According to PBE0-D3(BJ)//ωB97X-D3(BJ), gaseous P2H4 (name: diphosphane) (remark: not checked against measurements; the ion is at best metastable) has an adiabatic electron affinity of -0.23 eV and a VDE (anion) of 0.80 eV.
According to RPBE at r²SCAN's lattice, a C–Hf defect pair (C$_\text{Al}$–Hf$_\text{Al}$) in corundum (alumina) (charge +2, C3 symmetry, local vibrational mode: the 2nd highest of 2, mostly of atoms other than the defect's C) (remark: its lab check passed, but had no case like this) has a harmonic vibrational wavenumber of 1028 cm⁻¹.
At the optB88-vdW//rev-vdW-DF2 level, c-[C(CH$_{2}$CH$_{3}$)(O)CHCHCHCH]* → CH$_{3}$CH$_{2}$C(O)CHCHCHCH* on Ni(111) (remark: the same calculation in rev-vdW-DF2 missed its lab check) shows a reaction barrier measured from the adsorbed reactant of 0.59 eV.
At the HSE06 on r²SCAN geometries level, an O atom (neighbours Ga at 1.84 Å (which has 5 O), Zn at 1.99 Å (4 O), In at 2.20 Å (6 O), In at 2.52 Å (6 O); 3.57 Å from the defect) at interstitial H (charge -1; as H on metal; nearest metals Ga at 1.6 Å, Ga at 2.2 Å, Ga at 3.2 Å, Ga at 3.3 Å and In at 3.4 Å) in amorphous In-Ga-Zn oxide (In:Ga:Zn = 1:4:1) (remark: such values missed their lab check; a learned potential made the glass; usually not the lowest form at this charge; includes a lasting rearrangement of the glass) shows a nuclear quadrupole coupling constant C_Q of ¹⁷O of -3.83 MHz and an asymmetry η$_{Q}$ of the quadrupole coupling tensor of 0.21.
At the ωB97X-D3(BJ) level, gaseous Te(NCO)2⁻ (doublet, anion of: bis(isocyanato)tellurium) shows a ZPVE of 0.663 eV and a max. harmonic vib. freq. of 2330 cm⁻¹.
According to binary-encounter-Bethe (BEB) theory on Hartree-Fock orbitals with an ωB97M-V threshold, gaseous TiMe2 (name: dimethyltitanium) (remark: not checked against measurements; Hartree-Fock's electronic state may differ from DFT's) has a total electron-impact ionization cross section Q$_{ion}$(8 eV) of 0.150 Å², a total electron-impact ionization cross section Q$_{ion}$(10 eV) of 0.489 Å², a total electron-impact ionization cross section Q$_{ion}$(12 eV) of 1.17 Å², a total electron-impact ionization cross section Q$_{ion}$(15 eV) of 2.50 Å², a total electron-impact ionization cross section Q$_{ion}$(20 eV) of 5.04 Å² and a total electron-impact ionization cross section Q$_{ion}$(30 eV) of 8.19 Å².
At the scalar-relativistic PBE0 level, an isolated pair of neutral Sc and Cr atoms (lowest electronic state found, head-on collision, by centre-of-mass energy) (remark: not checked against measurements) shows a minimum interatomic separation R$_{min}$ in a collision at 1000 eV of 0.4942 Å and a minimum interatomic separation R$_{min}$ in a collision at 3000 eV of 0.3308 Å.
At the PBEsol level, diffusion of Ag along the Σ9 (221)[1$\bar{1}$0] symmetric tilt grain boundary of fcc Cu (remark: the same calculation in r2SCAN missed its lab check) shows a [11$\bar{4}$] diffusion activation energy, migration plus any defect formation of 1.20 eV.
According to vdW-DF2, ZnMe2 adsorbed on bare Rh(111) (coverage 1.01 per nm², reacted: split into ZnCH3 (on Rh) and CH3 (on Rh), 1 Zn-C bond opened) has a length of the shortest adsorbate-to-surface C-Rh bond of 2.13 Å.
According to r²SCAN, an O atom (bonded to 1 In, 1 Ga and 1 Zn; 3.87 Å from the defect) at an O vacancy (charge 0; the missing O was bonded to 2 In, 1 Ga and 1 Zn; nearest metals In at 1.8 Å, Zn at 1.9 Å, Ga at 2.2 Å, In at 2.7 Å and Zn at 3.2 Å) in amorphous-phase InGaZnO$_{4}$ (remark: not checked against measurements; a learned potential made the glass; with the core hole its sign may differ) has an initial-state ΔBE(O 1s) vs. the O mean in the defect-free film of -0.24 eV and an initial-state ΔBE(O 1s) vs. the same atom without the defect of 0.03 eV.
According to r²SCAN on r²SCAN+rVV10 geometries, anatase TiO$_{2}$ (100) (bulk I41/amd, free-standing slab, 12 cation layers) (before adsorption) (remark: not checked against measurements; these methods wrongly put other TiO2 phases below rutile) has an energy difference ΔE relative to the bulk tetragonal rutile (P42/mnm) phase of 105.5 meV per cation and a relative energy of the corresponding bulk phase (bulk rutile, P42/mnm, taken as zero) of -42.5 meV per cation.
At the rev-vdW-DF2 level, C2H2 adsorbed on Ru(0001), with a full layer of H in fcc hollows (coverage 0.99 per nm², reacted: C2H3 (with H from the surface, on Ru)) (remark: not checked against measurements; other products may be lower) shows a ΔE$_{ads}$, reactive, from the gas phase (exothermic < 0) of -1.83 eV.